Simulation summary

HfZrO4 [Cmmm], interstitial Cr, in the growth that favours it most, with chemical potentials relative to the elements of 0 eV for Cr | r²SCAN with HSE06 band edges (remark: a lower state may be missing; an unsure finite-size correction; not checked against measurements) | formation energy with Fermi level at valence band top (charge +5) -9.99 eV | formation energy with Fermi level at valence band top (charge +4) -9.64 eV
charge-compensated Fe-doped tetragonal HfO₂ (P42/nmc) with Fe on 6.25% of cation sites and vacancies on 1.56% of O sites, σ = 0, single SQS configuration, Hf₃₀Fe₂O₆₃ | r2SCAN (remark: the same calculation in r2SCAN+rVV10 missed its lab check; the tetragonal cell is distorted, and is tetragonal only on average) | mean static permittivity (at fixed strain) 31.6 | lowest principal static permittivity (at fixed strain) 19.7 | middle principal static permittivity (at fixed strain) 30.2 | highest principal static permittivity (at fixed strain) 44.9
OH-terminated amorphous Al₂O₃ (7.2 OH nm⁻²), reaction O-H* + RuCpEt(CO)2 → O-Ru(C5H5)(CO)2* + C2H6 (RuCpEt(CO)2 = dicarbonyl(cyclopentadienyl)(ethyl)ruthenium), slab cell with a surface area of 1.11 nm² | optB88-vdW//r²SCAN+rVV10 (remark: r2SCAN+rVV10 missed its lab check on barriers; includes a surface proton's move; one patch of a glass that a learned potential made; the saddle may be that of another motion; the slab has a lower form) | activation barrier (from the adsorbed state) 1.64 eV
c-Si, Ir_Si, neutral charge state with 1 unpaired electron | HSE06 (partly with r²SCAN force constants) + T-matrix and Boltzmann transport (remark: the same calculation in r2SCAN missed its lab check; leaves out scattering by the defect's spin or reorientation; rough, as its electronic state depends on the k-points) | threshold defect concentration (lowering the lattice thermal conductivity at 300 K by 10%) 5.8e+17 cm⁻³ | threshold defect concentration (lowering the lattice thermal conductivity at 300 K by 50%) 1.9e+19 cm⁻³
reaction cyclo[CCHCHCHCH]* → CHCHCHCHC* on Ru/Si-terminated CsCl-type RuSi(110) | harmonic transition-state theory on optB88-vdW//rev-vdW-DF2 (remark: the same calculation in rev-vdW-DF2 missed its lab check on barriers; the surface itself rearranges) | log10 of the backward rate constant in s⁻¹ (300 °C) 1.5
InGaZnO₄ in the amorphous state, O atom (bonded to 2 In, 1 Ga and 1 Zn; 2.96 Å from the defect) at an O vacancy (charge +2; the missing O was bonded to 3 In; nearest metals In at 2.1 Å, In at 2.2 Å, In at 2.2 Å, Zn at 3.0 Å and In at 3.2 Å) | r2SCAN (remark: not checked against measurements; a learned potential made the glass; without the cell's charged background, about 0.2 eV higher per unit of positive charge; with the core hole its sign may differ) | initial-state O 1s binding-energy shift (relative to its element's mean in the defect-free film) -0.35 eV | initial-state O 1s binding-energy shift (relative to the same atom without the defect) -0.04 eV
free-standing (001) slab of polar orthorhombic (Pca21) HfO₂ with 2 cation layers, polar c axis, 1×2 supercell, 1 O²⁻ added to the positive surface and as many removed from the negative surface per 52 Å² cell, surfaces labeled by the as-cut polarization | PBEsol on r²SCAN+rVV10 geometries (remark: not checked against measurements; the film left that phase as it relaxed, and what it became depends on the search) | excess energy per surface area (mean of both faces, relative to the crystal) 1.334 J/m² | energy relative to the bulk monoclinic (P21/c) phase 1150.4 meV per cation | vacuum level at the polarization's positive face minus that at its negative face 0.00 eV
GaN (wurtzite), Ca content 25% and Sn content 25% of cation sites, σ = 0, monodomain, single SQS configuration, Ga₂₄Ca₁₂Sn₁₂N₄₈ | r²SCAN+rVV10 (remark: not checked against measurements; the gap is narrow, which makes responses unsure) | elastic constant C11 217 GPa | elastic constant C12 108 GPa | elastic constant C13 98 GPa | elastic constant C33 213 GPa | elastic constant C44 58 GPa
Al(C₂H₅)Cl₂* fragmentation step giving AlCl₂* + C₂H₅* on an IrAl(110) slab with an Al/Ir mixed termination | harmonic transition-state theory on optB88-vdW//rev-vdW-DF2 (remark: the same calculation in rev-vdW-DF2 missed its lab check on barriers; an earlier saddle may be higher) | log10 of the forward rate constant in s⁻¹ (200 °C) 9.8 | log10 of the forward rate constant in s⁻¹ (300 °C) 10.2 | log10 of the forward rate constant in s⁻¹ (400 °C) 10.5 | log10 of the backward rate constant in s⁻¹ (300 °C, per site at unit coverages) 8.1 | log10 of the reaction probability per collision from the gas (300 °C) 0.0
freestanding (100)-oriented film of rocksalt MgO (Fm-3m, 8 cation layers thick), 4 adsorbed H₂O per face in a 2×2 cell (35 Å²) | r²SCAN+rVV10 (remark: the same calculation in HSE06 missed its lab check; sensitive to the arrangement of H; the k-mesh can miss a band edge) | ionisation energy (from the bulk band edge, mean of both faces) 4.98 eV
α-quartz SiO₂ [P3₂21], (C_Si–F_O) defect complex, charge +1, C1 symmetry, local vibrational mode: the 4th highest of 4, mainly a stretch of Si-F, in a phonon gap | r2SCAN (remark: its lab check passed, but had no case like this; may lie within the host's longitudinal optical band) | harmonic wavenumber 908 cm-1 | harmonic wavenumber (³⁰Si in place of ²⁸Si at a Si 1.59 Å from the defect's F) 894 cm-1
oxygen adatom on the clean GaSb (110) surface, coverage of 0.63 nm⁻² | r²SCAN+rVV10 | net Bader charge on the adsorbate -1.24 e | vacuum level shift on adsorption 0.04 eV | magnitude of the adsorbate's Hirshfeld spin moment 0.00 μB
gaseous Ru(acac)3⁻, anion of: tris(acetylacetonato)ruthenium | ωB97M-V//ωB97X-D3(BJ) | ground-state spin multiplicity 1
gaseous ScH(vinyl)2, name: hydridodivinylscandium | ωB97M-V without VV10//ωB97X-D3(BJ) (remark: not checked against measurements) | mean static electronic polarizability 12.8 Å³
RhCl(CO)₂(ads) → Rh(CO)₂(ads) + Cl(ads) on Rh(111) at a B precoverage of 23.8 nm⁻², lateral cell area: 1.01 nm² | harmonic transition-state theory on optB88-vdW//rev-vdW-DF2 (remark: the same calculation in rev-vdW-DF2 missed its lab check on clean surfaces' barriers; the layer has a lower arrangement that the search missed; the barrier may be too high, as the path starts above the reactants' lowest state; the saddle has no imaginary mode on a rigid slab; the surface itself rearranges; the layer rearranges into a lower form than its reference; may be too fast, as any rise to the separated fragments isn't counted) | log10 of the reaction probability per collision from the gas (300 °C) 0.0
an isolated pair of neutral Al and Mn atoms, lowest electronic state found, relative to the separate atoms | scalar-relativistic CCSD(T) (remark: not checked against measurements) | interaction energy (1.2 Å apart) 26.03 eV | interaction energy (1.3 Å apart) 17.30 eV | interaction energy (1.4 Å apart) 11.74 eV | interaction energy (1.5 Å apart) 8.066 eV | interaction energy (1.6 Å apart) 5.559 eV | interaction energy (1.8 Å apart) 2.615 eV
SrHfO₃ perovskite, Pnma symmetry, zero-stress reference cell, pseudo-cubic basis c ≥ b ≥ a, single domain, fixed-cell response at 0 K | r²SCAN+rVV10 with its own Born charges and ε∞ | static permittivity along a 27.3 | static permittivity along b 26.4 | static permittivity along c 26.4
otherwise H-covered Si(001)-2×1, with its top three layers of Ge, reaction Cl* + H* → HCl(g) (recombinative desorption) at neighbouring atoms of two dimers in one row (Ge-Cl and Ge-H), lateral cell area of 2.36 nm² | HSE06-D3(BJ)//r²SCAN+rVV10 with a ωB97M-V cluster correction (remark: not checked against measurements; its electronic state is in doubt) | reaction energy (to the adsorbed products, before desorption) 2.79 eV | desorption energy of the gaseous product -0.32 eV
bare Cu(111) surface, reaction Ru(dmbd)(CO)3 → Ru(dmbd)(CO)2* + CO* (Ru(dmbd)(CO)3 = tricarbonyl(2,3-dimethylbutadiene)ruthenium) at a full inhibitor layer of pyridine (bound by pyridine → C5H4N* + ½ H2; 4.7 per nm²), less one molecule per cell,, slab cell with a surface area of 1.48 nm² | rev-vdW-DF2//r²SCAN+rVV10 (remark: not checked against measurements) | reaction energy (from the separated reactants to the adsorbed products) -0.09 eV
gas-phase dissociative ionization e⁻ + BMe(OH) → B(OH)⁺ + CH3 + 2 e⁻ | CCSD(T)//ωB97X-D3(BJ) (remark: not checked against measurements) | thermochemical threshold energy at 0 K 12.01 eV
SiCl₂(C₂H₄)(g) dissociating to SiCl₂(g) and C₂H₄(g) | PBE0-D3(BJ)//ωB97X-D3(BJ) (remark: not checked against measurements) | bond dissociation energy at 0 K 1.16 eV
sinoite (Si₂ON₂), Er_Si, chemical potentials referenced to the elemental phases | rev-vdW-DF2 with HSE06 band edges (remark: not converged with the cell's size; the guest's 4f shell is frozen; not checked against measurements) | formation energy with Fermi level in mid gap 1.12 eV | most stable charge with Fermi level in mid gap -1 e
isolated system of one neutral iron atom and one neutral bismuth atom, for the lowest-energy unrestricted determinant found | scalar-relativistic LDA (remark: unlike r2SCAN's) | net number of unpaired spins (2 Å apart) 1 | net number of unpaired spins (2.2 Å apart) 3 | net number of unpaired spins (2.4 Å apart) 3
cyclo[CH2CH2CH2CH2CHCH] adsorbed on Si/Ti-terminated C54-TiSi2(131) (axes a < b < c) | rev-vdW-DF2 | shortest bond from adsorbate C to surface Si 1.95 Å | shortest bond from adsorbate C to surface Ti 2.63 Å | shortest bond from adsorbate H to surface Ti 2.04 Å | C-H bond length within the adsorbate 1.15 Å | longest C-C bond length within the adsorbate 1.54 Å
amorphous In-Ga-Zn-O (In:Ga:Zn = 2:1:2), Zn atom (bonded to 4 O; 3.98 Å from the defect) at an O vacancy (charge 0; the missing O was bonded to 3 In and 1 Ga; nearest metals Ga at 1.6 Å, In at 1.9 Å, In at 2.4 Å, In at 2.4 Å and Ga at 3.5 Å) | r2SCAN (remark: not checked against measurements; a learned potential made the glass; with the core hole its sign may differ) | initial-state Zn 1s binding-energy shift (relative to its element's mean in the defect-free film) 0.22 eV | initial-state Zn 1s binding-energy shift (relative to the same atom without the defect) 0.11 eV
Al(CH₃)I₂* decomposition to AlI₂* + CH₃* on an Al-terminated γ-TiAl(110) slab | harmonic transition-state theory on rev-vdW-DF2 (remark: this method missed its lab check on barriers) | log10 of the forward rate constant in s⁻¹ (200 °C) 9.3 | log10 of the forward rate constant in s⁻¹ (300 °C) 9.8 | log10 of the forward rate constant in s⁻¹ (400 °C) 10.1 | log10 of the backward rate constant in s⁻¹ (300 °C, per site at unit coverages) 10.8 | log10 of the reaction probability per collision from the gas (300 °C) 0.0
CuAl2 [I4/mcm], randomly placed interstitial C atoms, 11.9 per 100 lattice sites, atoms at rest, averaged over directions | LDA + Kubo-Greenwood on PBEsol geometries (remark: not checked against measurements) | residual resistivity 103 μΩ cm | residual resistivity per defect concentration 8.7 μΩ cm per % of sites
aqueous half-reaction [VO(H2O)5]²⁺ + H⁺ + e⁻ ⇌ [V(OH)(H2O)5]²⁺ | ωB97M-V/C-PCM//B3LYP-D4 with no outer waters (remark: the same calculation in ωB97M-V/SMD missed its lab check) | standard reduction potential vs SHE 0.73 V
neutral loss of OH on electron ionization of gas-phase HOCH₂CH₂OH (giving rearranged CH₂CH₂OH⁺ + 2e⁻), parent molecule: ethylene glycol | B2GP-PLYP-D3(BJ)//ωB97X-D3(BJ) (remark: this method's mean absolute error is over its lab check's limit) | thermochemical threshold energy at 0 K 10.32 eV
wurtzite AlN with Zn on 8.33% of the cation sites and Si on 8.33% of the cation sites, (0001) film at +1% biaxial strain, one quasi-random Al40Zn4Si4N48 cell | r2SCAN (remark: not checked against measurements) | lattice constant a 3.136 Å | lattice constant c 4.967 Å
gaseous Fe(PF3)4 | ωB97M(2)//PBE0-D3(BJ) | energy of the broken-symmetry singlet relative to the triplet 18.9 kJ/mol
gaseous Co(NH2), name: amidocobalt | ωB97X-D3(BJ) | zero-point energy 0.643 eV